amorphous HfO2 film surface with an areal OH density of 6.7/nm², reaction O-H* + HfCl4 → O-HfCl3* + HCl at a full inhibitor layer of benzotriazole (bound by benzotriazole + OH* → C6H4N3* + H2O; 4.2 per nm²), at a gas pressure of 10 Pa, in a 1.19 nm² simulation cell | transition-state theory on r²SCAN+rVV10 (remark: not checked against measurements; one patch of a glass that a learned potential made; with estimated vibrations) | log10 of the prefactor of the reaction from the adsorbed state in s⁻¹ (250 °C): 13.1